Computed values

At the r²SCAN level, O_i in a-InGaZnO4 (quench rate 270 K/ps) (charge 0, as a peroxide ion, with O bonded to Ga at 1.90 Å, Ga at 2.04 Å, and O bonded to In at 2.31 Å, Zn at 2.31 Å, In at 2.63 Å) (remark: a learned potential made the glass) shows a length of the O-O bond of 1.493 Å, a highest harmonic frequency from a partial Hessian of the defect atoms only of 847 1/cm and an average Bader charge of those O atoms of -0.72 e.